rev-vdW-DF2 run on hydroxylated (001)-oriented monoclinic HfO2 surface with 7.6 × 10¹⁴ bridging OH/cm², band of the Mo-O stretch of O bonded to Hf and Mo (one mode per cell) at the reacting site after the step O-H* + MoO2Cl2 → O-MoO2Cl* + HCl, A_cell = 1.1 nm² (remark: not checked against measurements; the product may have lower forms) finished: I_IR per cell (E ⊥ surface) = 18 km/mol
r²SCAN+rVV10 run on Q³ α-cristobalite SiO2(101) surface (4.9 SiOH nm⁻²), band of the torsion of SeH bonded to Hf (one mode per cell) at the reacting site after the step O-HfCl3* + H2Se → O-HfCl2(SeH)* + HCl (earlier: HfCl4 binds at O-H and loses Cl as HCl), A_cell = 1.6 nm² (remark: not checked against measurements; the product may have lower forms; less sure, as it couples to atoms that were held) finished: I_IR per cell (E ⊥ surface) = 0.0 km/mol
r²SCAN+rVV10 run on bare Ru(0001), band of the umbrella of CH3 bonded to O (one mode per cell) at the reacting site before the step OMe* → H2C=O* + H* (earlier: OMe is adsorbed alone), 1.0 nm² cell (remark: not checked against measurements) finished: I_IR per cell (E ⊥ surface) = 0.6 km/mol
r²SCAN+rVV10 run on clean Mo(110) surface, band of the in-plane vibration of H bonded to three Mo (mixed with the up-and-down vibration of H bonded to three Mo; the 2nd highest in wavenumber of 3 such; one mode per cell) at the reacting site before the step SiH2* → SiH* + H* (earlier: SiH4 dissociates at its bond to H, then the fragment gives H to the face), A_cell = 1.1 nm² (remark: not checked against measurements) finished: I_IR per cell (E ⊥ surface) = 0.0 km/mol
rev-vdW-DF2 run on Ge(111):H with one H on every atop site, band of the Ge-H stretch of GeH bonded to three Ge (the lower in wavenumber of 2 such; 2 modes per cell) at the reacting site after the step Ge-H* + SiMe3(NMe2) → Ge-SiMe3* + HNMe2, A_cell = 1.2 nm² (remark: not checked against measurements; the product may have lower forms) finished: I_IR per cell (E ⊥ surface) = 38 km/mol
rev-vdW-DF2 run on β-Si3N4(0001) surface terminated with 6.0 NH2 and 6.0 NH per nm², band of the rock of NH2 bonded to Si (2 modes per cell) at the reacting site before the step N-H* + SiMe3Cl → N-SiMe2Cl* + CH4, A_cell = 1.5 nm² (remark: not checked against measurements; less sure, as it couples to atoms that were held) finished: I_IR per cell (E ⊥ surface) = 3.7 km/mol
rev-vdW-DF2 run on a-InGaZnO4 terminated by OH at an areal density of 6.9 nm⁻², band of the skeletal bend at Si bonded to four O (mixed with the skeletal bend at O bonded to C and Si; the lower in wavenumber of 2 such; 5 modes per cell) at the reacting site after the step O-H* + Si(OEt)4 → O-Si(OEt)3* + EtOH, A_cell = 1.2 nm² (remark: not checked against measurements; one small patch, and a learned potential made the glass; the product may have lower forms; less sure, as it couples to atoms that were held) finished: I_IR per cell (E ⊥ surface) = 19 km/mol
PBEsol run on GaN(0001), with OH on three in four of the top Ga atoms and H2O on the rest, band of the O-H stretch of OH bonded to Ga (2 modes per cell), 1.0 nm² cell (remark: not checked against measurements; the slab has an unscreened polarization field; another conformer than in r2SCAN+rVV10; rough, from few k-points) finished: IR intensity per cell summed over both in-plane directions = 75 km/mol
PBEsol run on H-terminated Si(100)-(2×1) (one H per dimer atom), band of the bend of SiH bonded to three Si (2 modes per cell) at the reacting site before the step Si-H* + BCl3 → Si-BCl2* + HCl, A_cell = 1.2 nm² (remark: not checked against measurements) finished: I_IR per cell (E ⊥ surface) = 0.1 km/mol
PBEsol run on clean Ir(111) surface, band of the antisymmetric Mo-Cl stretch of Cl bonded to Ir and Mo (one mode per cell) at the reacting site after the step MoOCl4 → MoOCl3* + Cl*, A_cell = 1.0 nm² (remark: not checked against measurements; the product may have lower forms) finished: I_IR per cell (E ⊥ surface) = 0.0 km/mol
rev-vdW-DF2 run on hydroxylated (001)-oriented monoclinic ZrO2 surface with 7.5 × 10¹⁴ bridging OH/cm², band of the bend of OH bonded to two Zr (the higher in wavenumber of 2 such; 3 modes per cell) at the reacting site after the step O-H* + SiMe3(NMe2) → O-SiMe3* + HNMe2, A_cell = 1.1 nm² (remark: not checked against measurements; the product may have lower forms) finished: I_IR per cell (E ⊥ surface) = 2.9 km/mol
PBEsol run on Si0.5Ge0.5(100) with OH at each dimer's Si site and H at its Ge site, arranged on alternate sides of the dimer row, band of the bend of GeH bonded to Ge and two Si (2 modes per cell) at the reacting site before the step O-H* + Hf(NMe2)4 → O-Hf(NMe2)3* + HNMe2, A_cell = 1.2 nm² (remark: not checked against measurements; one random arrangement of the alloy) finished: I_IR per cell (E ⊥ surface) = 0.6 km/mol
PBEsol run on hydroxyl-covered (0001) face of alpha-Al2O3 with 15.3 bridged OH groups/nm², band of the O-H stretch of weakly hydrogen-bonded OH bonded to two Al and Hf (2 modes per cell) at the reacting site before the step O-H* + (O)2HfCl2* → (O)3HfCl* + HCl (earlier: HfCl4 binds at O-H and loses Cl as HCl, then the grafted group loses Cl as HCl to another O-H), A_cell = 1.4 nm² (remark: not checked against measurements; rough, from few k-points) finished: IR intensity per cell summed over both in-plane directions = 630 km/mol
PBEsol run on diamond(111) with one C–H bond at each surface C atom, band of the antisymmetric deformation of CH3 bonded to N (mixed with the umbrella of CH3 bonded to N; 12 modes per cell) at the reacting site after the step C-H* + Hf(NMe2)4 → C-Hf(NMe2)3* + HNMe2, A_cell = 0.9 nm² (remark: not checked against measurements; the product may have lower forms; rough, from few k-points) finished: IR intensity per cell summed over both in-plane directions = 71 km/mol